{"compound": "layered hexagonal AlN (layers constrained to be planar) co-doped with 8.33% Ti on the cation sublattice and 8.33% C on the anion sublattice", "system": "no applied stress, one SQS realization with cell contents Al₄₄Ti₄C₄N₄₄", "method": "HSE06 on r2SCAN+rVV10 geometries", "remark": "not checked against measurements", "highest filled level relative to the wurtzite phase's (aligned at the anions) [eV]": 0.76, "lowest empty level relative to the wurtzite phase's (aligned at the anions) [eV]": -0.44}
{"compound": "zinc blende AlN with Mg on 25% of the cation sites and Ge on 25% of the cation sites", "system": "stress-free, one quasi-random Al24Mg12Ge12N48 cell", "method": "HSE06 on r2SCAN+rVV10 geometries", "remark": "not checked against measurements", "highest filled level relative to the wurtzite phase's (aligned at the anions) [eV]": -0.07, "lowest empty level relative to the wurtzite phase's (aligned at the anions) [eV]": -0.04}
{"compound": "NaCl-type Zn₀.₆₇Mg₀.₃₃O with In on 12.5% of cation sites, compensated by 6.25% cation-site vacancies", "system": "no applied stress, one SQS realization with cell contents Zn₂₃Mg₁₆In₆O₄₈", "method": "HSE06 on r2SCAN+rVV10 geometries", "remark": "not checked against measurements", "highest filled level relative to the wurtzite phase's (aligned at the anions) [eV]": 0.25, "lowest empty level relative to the wurtzite phase's (aligned at the anions) [eV]": 0.57}
{"compound": "cubic zinc-blende AlN with 4.17% of the cations substituted by Sb", "system": "no applied stress, one SQS realization with cell contents Al₄₆Sb₂N₄₈", "method": "HSE06 on r2SCAN+rVV10 geometries", "remark": "not checked against measurements", "highest filled level relative to the wurtzite phase's (aligned at the anions) [eV]": 0.76, "lowest empty level relative to the wurtzite phase's (aligned at the anions) [eV]": -0.75}
{"compound": "layered hexagonal AlN (layers constrained to be planar) co-doped with 2.08% Ca on the cation sublattice and 2.08% O on the anion sublattice", "system": "no applied stress, one SQS realization with cell contents Al₄₇CaN₄₇O", "method": "HSE06 on r2SCAN+rVV10 geometries", "remark": "not checked against measurements", "highest filled level relative to the wurtzite phase's (aligned at the anions) [eV]": 0.97, "lowest empty level relative to the wurtzite phase's (aligned at the anions) [eV]": 0.31}
{"compound": "cubic zinc-blende BeO with 25% of the cations substituted by Zn", "system": "no applied stress, one SQS realization with cell contents Be₃₆Zn₁₂O₄₈", "method": "HSE06 on r2SCAN+rVV10 geometries", "remark": "not checked against measurements", "highest filled level relative to the wurtzite phase's (aligned at the anions) [eV]": 0.00, "lowest empty level relative to the wurtzite phase's (aligned at the anions) [eV]": -0.20}
{"compound": "zb-ZnO:Na,Ga with Na on 16.7% and Ga on 16.7% of cation sites", "system": "no applied stress, one SQS realization with cell contents Zn₃₂Na₈Ga₈O₄₈", "method": "HSE06 on r2SCAN+rVV10 geometries", "remark": "not checked against measurements", "highest filled level relative to the wurtzite phase's (aligned at the anions) [eV]": -0.43, "lowest empty level relative to the wurtzite phase's (aligned at the anions) [eV]": 0.01}
{"compound": "Mg+Si co-substituted rocksalt Al₀.₆₇Sc₀.₃₃N (cation-site fractions: 2.08% Mg, 2.08% Si)", "system": "no applied stress, one SQS realization with cell contents Al₃₀Sc₁₆SiMgN₄₈", "method": "HSE06 on r2SCAN+rVV10 geometries", "remark": "not checked against measurements", "highest filled level relative to the wurtzite phase's (aligned at the anions) [eV]": 1.09, "lowest empty level relative to the wurtzite phase's (aligned at the anions) [eV]": -1.00}
{"compound": "NaCl-type ZnO with Y on 8.33% of cation sites, compensated by 4.17% cation-site vacancies", "system": "no applied stress, one SQS realization with cell contents Zn₄₂Y₄O₄₈", "method": "HSE06 on r2SCAN+rVV10 geometries", "remark": "not checked against measurements", "highest filled level relative to the wurtzite phase's (aligned at the anions) [eV]": -0.04, "lowest empty level relative to the wurtzite phase's (aligned at the anions) [eV]": 0.36}
{"compound": "zb-AlN:Sr,Zr with Sr on 8.33% and Zr on 8.33% of cation sites", "system": "no applied stress, one SQS realization with cell contents Al₄₀Sr₄Zr₄N₄₈", "method": "HSE06 on r2SCAN+rVV10 geometries", "remark": "not checked against measurements", "highest filled level relative to the wurtzite phase's (aligned at the anions) [eV]": -0.09, "lowest empty level relative to the wurtzite phase's (aligned at the anions) [eV]": -0.37}
{"compound": "cubic zinc-blende AlN with 8.33% of the cations substituted by Y", "system": "no applied stress, one SQS realization with cell contents Al₄₄Y₄N₄₈", "method": "HSE06 on r2SCAN+rVV10 geometries", "remark": "not checked against measurements", "highest filled level relative to the wurtzite phase's (aligned at the anions) [eV]": -0.34, "lowest empty level relative to the wurtzite phase's (aligned at the anions) [eV]": -0.68}
{"compound": "layered hexagonal (held flat) AlN with Ca on 25% of the cation sites and Ge on 25% of the cation sites", "system": "stress-free, one quasi-random Al24Ca12Ge12N48 cell", "method": "HSE06 on r2SCAN+rVV10 geometries", "remark": "not checked against measurements", "highest filled level relative to the wurtzite phase's (aligned at the anions) [eV]": 0.37, "lowest empty level relative to the wurtzite phase's (aligned at the anions) [eV]": 0.03}
{"compound": "zinc blende Zn0.67Mg0.33O with Si on 2.08% of the cation sites and compensating vacancies on 2.08% of the cation sites", "system": "stress-free, one quasi-random Zn30Mg16SiO48 cell", "method": "HSE06 on r2SCAN+rVV10 geometries", "remark": "not checked against measurements", "highest filled level relative to the wurtzite phase's (aligned at the anions) [eV]": -0.18, "lowest empty level relative to the wurtzite phase's (aligned at the anions) [eV]": -0.16}
{"compound": "zinc blende GaN with Li on 12.5% of the cation sites and P on 12.5% of the cation sites", "system": "stress-free, one quasi-random Ga36Li6P6N48 cell", "method": "HSE06 on r2SCAN+rVV10 geometries", "remark": "not checked against measurements", "highest filled level relative to the wurtzite phase's (aligned at the anions) [eV]": -0.10, "lowest empty level relative to the wurtzite phase's (aligned at the anions) [eV]": -0.22}
{"compound": "zb-Al₀.₆₇Sc₀.₃₃N:Zn,Ti with Zn on 2.08% and Ti on 2.08% of cation sites", "system": "no applied stress, one SQS realization with cell contents Al₃₀Sc₁₆TiZnN₄₈", "method": "HSE06 on r2SCAN+rVV10 geometries", "remark": "not checked against measurements", "highest filled level relative to the wurtzite phase's (aligned at the anions) [eV]": 0.02, "lowest empty level relative to the wurtzite phase's (aligned at the anions) [eV]": -0.51}
{"compound": "rocksalt-structured ZnS with substitutional Mg at a cation fraction of 33.3%", "system": "no applied stress, one SQS realization with cell contents Zn₃₂Mg₁₆S₄₈", "method": "HSE06 on r2SCAN+rVV10 geometries", "remark": "not checked against measurements", "highest filled level relative to the wurtzite phase's (aligned at the anions) [eV]": 0.32, "lowest empty level relative to the wurtzite phase's (aligned at the anions) [eV]": -1.86}